Computed values

Task: estimate the ωB97M-V//r²SCAN+rVV10 result for HNMe2 adsorbed on chlorinated α-Al2O3(0001), with 5.1 terminal Cl and 5.1 bridging OH per nm² (coverage 0.73 per nm², reacted: C2H8N (with H from the surface, unbound)) (remark: not checked against measurements; other products may be lower).
Answer: reactive adsorption energy E_ads vs. gas-phase adsorbate (more negative = stronger binding) -2.12 eV

Q: What does RPBE-D3//r²SCAN+rVV10 give for ZrCl4 adsorbed on F-terminated Si(111), with one F on each top Si atom (coverage 0.87 per nm², reacted: split into ZrFCl3 (with F from the surface, on F) and Cl (on Si), 1 Zr-Cl bond opened) (remark: not checked against measurements; an idealized termination; other products may be lower)?
A: The reactive adsorption energy E_ads vs. gas-phase adsorbate (more negative = stronger binding) is -0.24 eV.

Task: estimate the HSE06-D3//r²SCAN+rVV10 result for atomic N adsorbed on hydroxylated monoclinic ZrO2(-111), with 2.3 terminal OH, 2.3 bridging OH and 2.3 H2O per nm² (coverage 0.75 per nm², reacted: NOH2 (with H2O from the surface, on Zr)) (remark: not checked against measurements; other products may be lower).
Answer: reactive adsorption energy E_ads vs. gas-phase adsorbate (more negative = stronger binding) -1.99 eV

Q: What does r²SCAN+rVV10 give for Zr(NEtMe)4 adsorbed on Si0.5Ge0.5(100), with OH on each dimer's Si and H on its Ge, on alternate sides of the row (coverage 0.41 per nm², reacted: ZrC12H33N4 (with H from the surface, on O)) (remark: not checked against measurements; one random arrangement of the alloy; other products may be lower)?
A: The reactive adsorption energy E_ads vs. gas-phase adsorbate (more negative = stronger binding) is -2.38 eV.

Q: What does RPBE-D3//r²SCAN+rVV10 give for WCl5 adsorbed on fluorinated wurtzite ZnO(10-10), with 11.9 F per nm² (coverage 0.75 per nm², reacted: split into WOCl4 (with O from the surface, on Zn) and Cl (on Zn), 1 W-Cl bond opened) (remark: not checked against measurements; the surface is metastable, as it has a lower form; other products may be lower)?
A: The reactive adsorption energy E_ads vs. gas-phase adsorbate (more negative = stronger binding) is -1.40 eV.

Q: What does vdW-DF2 give for SiH2(NEt2)2 adsorbed on bare Pd(111) (coverage 0.61 per nm², reacted: split into SiC8H21N2 (on Pd) and H (on Pd), 1 Si-H bond opened) (remark: the same calculation in r2SCAN+rVV10 missed its lab check; other products may be lower)?
A: The reactive adsorption energy E_ads vs. gas-phase adsorbate (more negative = stronger binding) is -1.88 eV.

Task: estimate the rev-vdW-DF2 result for SiMe2(NMe2)2 adsorbed on bare TiN(111), ending in Ti (coverage 1.08 per nm², reacted: split into SiC4H10N (on Ti), 2 × H (on Ti) and C2H6N (on Ti), 1 Si-N and 2 C-H bonds opened) (remark: the same calculation in r2SCAN+rVV10 missed its lab check; other products may be lower).
Answer: reactive adsorption energy E_ads vs. gas-phase adsorbate (more negative = stronger binding) -6.17 eV

Q: What does rev-vdW-DF2//r²SCAN+rVV10 give for SiHMe3 adsorbed on bare monoclinic HfO2(001) (coverage 0.95 per nm², reacted: split into SiC3H9 (on Hf and O) and H (on Hf), 1 Si-H bond opened) (remark: not checked against measurements; the surface is metastable, as it has a lower form; other products may be lower)?
A: The reactive adsorption energy E_ads vs. gas-phase adsorbate (more negative = stronger binding) is -1.90 eV.

Q: What does rev-vdW-DF2//r²SCAN+rVV10 give for HBr adsorbed on hydroxylated tetragonal SrTiO3(001), SrO-ended, with 3.3 OH that bridge two Sr and 3.3 lattice OH per nm² (coverage 0.83 per nm², reacted: split into Br (on Sr) and H (on O), 1 Br-H bond opened) (remark: not checked against measurements; the real surface's reconstruction is left out; the surface is metastable, as it has a lower form; other products may be lower)?
A: The reactive adsorption energy E_ads vs. gas-phase adsorbate (more negative = stronger binding) is -2.05 eV.

Q: What does ωB97M-V//r²SCAN+rVV10 give for adsorbed H2O2 on fluorinated bixbyite-phase Y2O3(111) with a bridging F density of 3.1 nm⁻² (coverage 0.52 per nm², reacted: split into O2H (on Y) and H (on O), 1 O-H bond opened) (remark: not checked against measurements; other products may be lower)?
A: The reactive adsorption energy E_ads vs. gas-phase adsorbate (more negative = stronger binding) is -2.29 eV.

Task: estimate the RPBE-D3//r²SCAN+rVV10 result for Ti(NMe2)4 adsorbed on bare rutile SnO2(110) (coverage 0.78 per nm², reacted: split into TiC6H18N3 (on O and Sn) and C2H6N (on O), 1 Ti-N and 1 C-H bonds opened and 1 N-H bond formed) (remark: not checked against measurements; electrons probably enter the slab's conduction band, so it's sensitive to the cell and method; depends on the slab's thickness; other products may be lower).
Answer: reactive adsorption energy E_ads vs. gas-phase adsorbate (more negative = stronger binding) -3.24 eV

Task: estimate the rev-vdW-DF2//r²SCAN+rVV10 result for NH2 on α-cristobalite SiO2 (101) with 4.9 OCH3 per square nanometre (coverage 0.61 per nm², reacted: split into CH4N (with CH3 from the surface, unbound) and H (on O), 1 N-H bond opened) (remark: not checked against measurements; other products may be lower).
Answer: reactive adsorption energy E_ads vs. gas-phase adsorbate (more negative = stronger binding) -1.07 eV

Task: estimate the vdW-DF2 result for SiH3(NMe2) adsorbed on bare Nb(110) (coverage 0.81 per nm², reacted: split into SiC2H6N (on Nb) and 3 × H (on Nb), 2 Si-H and 1 C-H bonds opened) (remark: the same calculation in r2SCAN+rVV10 missed its lab check; other products may be lower).
Answer: reactive adsorption energy E_ads vs. gas-phase adsorbate (more negative = stronger binding) -2.71 eV

Q: What does ωB97M-V//r²SCAN+rVV10 give for bare Ge(111)-(2×2) with adatoms and rest atoms, with adsorbed HBr (coverage 0.60 per nm², reacted: split into Br (on Ge) and H (on Ge), 1 Br-H bond opened) (remark: the same calculation in r2SCAN+rVV10 missed its lab check; other products may be lower)?
A: The reactive adsorption energy E_ads vs. gas-phase adsorbate (more negative = stronger binding) is -2.23 eV.

Task: estimate the ωB97M-V//r²SCAN+rVV10 result for EtSH adsorbed on bare 4H-SiC(11-20) (coverage 0.93 per nm², reacted: split into C2H5S (on Si) and H (on C), 1 S-H bond opened) (remark: the same calculation in r2SCAN+rVV10 missed its lab check; other products may be lower).
Answer: reactive adsorption energy E_ads vs. gas-phase adsorbate (more negative = stronger binding) -3.26 eV

Q: What does ωB97M-V//r²SCAN+rVV10 give for SiH2Cl2(ads) on a-Ta2O5, OH site density 4.7 /nm² (coverage 0.79 per nm², reacted: split into SiH2Cl (on O) and Cl (on Ta), 1 Si-Cl bond opened) (remark: not checked against measurements; one small patch, and a learned potential made the glass; the surface is metastable, as it has a lower form; other products may be lower)?
A: The reactive adsorption energy E_ads vs. gas-phase adsorbate (more negative = stronger binding) is -1.85 eV.

Q: What does HSE06-D3//r²SCAN+rVV10 give for InMe3 adsorbed on GaN(10-10), with one F on each top Ga and one H on each top N (coverage 1.01 per nm², reacted: split into InC2H6F (with F from the surface, on F) and CH3 (on Ga), 1 In-C bond opened) (remark: not checked against measurements; other products may be lower)?
A: The reactive adsorption energy E_ads vs. gas-phase adsorbate (more negative = stronger binding) is -1.86 eV.

Q: What does rev-vdW-DF2//r²SCAN+rVV10 give for SF6 on clean In0.5Ga0.5As(110) (coverage 0.69 per nm², reacted: split into SF3 (unbound), F (on In), F (on As) and F (on Ga), 3 S-F bonds opened) (remark: the same calculation in r2SCAN+rVV10 missed its lab check; the alloy is an ordered stand-in; other products may be lower)?
A: The reactive adsorption energy E_ads vs. gas-phase adsorbate (more negative = stronger binding) is -2.60 eV.

Task: estimate the RPBE-D3//r²SCAN+rVV10 result for H2O2 on bare La2O3(0001) in its hexagonal polymorph (coverage 0.83 per nm², reacted: split into 2 × OH (on La), 1 O-O bond opened) (remark: other products may be lower).
Answer: reactive adsorption energy E_ads vs. gas-phase adsorbate (more negative = stronger binding) -1.36 eV

Q: What does r²SCAN+rVV10 give for SF6 adsorbed on bare Cu(100) (coverage 0.99 per nm², reacted: split into SF3 (unbound) and 3 × F (on Cu), 3 S-F bonds opened) (remark: this method missed its lab check; other products may be lower)?
A: The reactive adsorption energy E_ads vs. gas-phase adsorbate (more negative = stronger binding) is -2.66 eV.

Task: estimate the r²SCAN+rVV10 result for F2 adsorbed on bare AlN(10-10) (coverage 1.08 per nm², reacted: split into 2 × F (on Al), 1 F-F bond opened) (remark: not checked against measurements).
Answer: reactive adsorption energy E_ads vs. gas-phase adsorbate (more negative = stronger binding) -7.12 eV

Q: What does HSE06-D3//r²SCAN+rVV10 give for F2 adsorbed on the hydroxylated bixbyite In2O3 (111) surface (3.4 bridging OH nm⁻²) (coverage 0.56 per nm², reacted: split into 2 × F (on In), 1 F-F bond opened) (remark: not checked against measurements; other products may be lower)?
A: The reactive adsorption energy E_ads vs. gas-phase adsorbate (more negative = stronger binding) is -3.57 eV.

Q: What does rev-vdW-DF2//r²SCAN+rVV10 give for EtSH adsorbed on GaAs(110), with one OH on each top Ga and one H on each top As (coverage 0.74 per nm², reacted: split into C2H5S (on Ga) and H (on O), 1 S-H bond opened) (remark: not checked against measurements; the surface is metastable, as it has a lower form; other products may be lower)?
A: The reactive adsorption energy E_ads vs. gas-phase adsorbate (more negative = stronger binding) is -0.75 eV.

Task: estimate the vdW-DF2 result for HBr adsorbed on bare TiC(100) (coverage 0.82 per nm², reacted: split into Br (on Ti) and H (on C), 1 Br-H bond opened) (remark: the same calculation in r2SCAN+rVV10 missed its lab check; other products may be lower).
Answer: reactive adsorption energy E_ads vs. gas-phase adsorbate (more negative = stronger binding) -1.79 eV

Task: estimate the ωB97M-V//r²SCAN+rVV10 result for NF3 on clean MgO(100) (coverage 0.71 per nm², reacted: split into NF (on Mg and O) and 2 × F (on Mg), 2 F-N bonds opened) (remark: not checked against measurements; other products may be lower).
Answer: reactive adsorption energy E_ads vs. gas-phase adsorbate (more negative = stronger binding) -1.06 eV

Q: What does ωB97M-V//r²SCAN+rVV10 give for CoCp(CO)2 adsorbed on a free monolayer of MoS2, with one top S in 16 missing (coverage 0.72 per nm², reacted: split into CoC6H5O (unbound) and CO (on Mo), 1 Co-C bond opened and 1 Co-O bond formed) (remark: not checked against measurements; other products may be lower)?
A: The reactive adsorption energy E_ads vs. gas-phase adsorbate (more negative = stronger binding) is -1.51 eV.

Task: estimate the HSE06-D3//r²SCAN+rVV10 result for Hf(NEtMe)4 adsorbed on hydroxylated β-Ga2O3(010), with 5.8 terminal OH and 5.8 bridging OH per nm² (coverage 0.49 per nm², reacted: HfC12H34N4 (with H2 from the surface, on O)) (remark: not checked against measurements; other products may be lower).
Answer: reactive adsorption energy E_ads vs. gas-phase adsorbate (more negative = stronger binding) -2.95 eV

Task: estimate the RPBE-D3//r²SCAN+rVV10 result for SiH2Cl2 on InP(100)(2×2) terminated by P dimers carrying one H per dimer (coverage 0.72 per nm², reacted: split into SiH2Cl (on P) and Cl (on In), 1 Si-Cl bond opened) (remark: not checked against measurements; other products may be lower).
Answer: reactive adsorption energy E_ads vs. gas-phase adsorbate (more negative = stronger binding) -0.58 eV

Q: What does r²SCAN+rVV10 give for SiH(NMe2)3 adsorbed on fluorinated rutile TiO2(110), with 5.2 terminal F and 5.2 bridging F per nm² (coverage 0.87 per nm², reacted: SiC6H19N3F (with F from the surface, unbound), 1 Si-H bond opened and 1 N-H bond formed) (remark: not checked against measurements; electrons probably enter the slab's conduction band, so it's sensitive to the cell and method; depends on the slab's thickness; the surface is metastable, as it has a lower form; other products may be lower)?
A: The reactive adsorption energy E_ads vs. gas-phase adsorbate (more negative = stronger binding) is -3.38 eV.

Task: estimate the r²SCAN+rVV10 result for MoO2Cl2 on the unpassivated, W-terminated (0001) surface of WC (coverage 1.14 per nm², reacted: split into MoCl (on W), 2 × O (on W) and Cl (on W), 2 Mo-O and 1 Mo-Cl bonds opened) (remark: this method missed its lab check; other products may be lower).
Answer: reactive adsorption energy E_ads vs. gas-phase adsorbate (more negative = stronger binding) -6.67 eV

Task: estimate the RPBE-D3//r²SCAN+rVV10 result for HBr on clean GaP(110) (coverage 0.80 per nm², reacted: split into Br (on Ga) and H (on P), 1 Br-H bond opened) (remark: the same calculation in r2SCAN+rVV10 missed its lab check; other products may be lower).
Answer: reactive adsorption energy E_ads vs. gas-phase adsorbate (more negative = stronger binding) -1.54 eV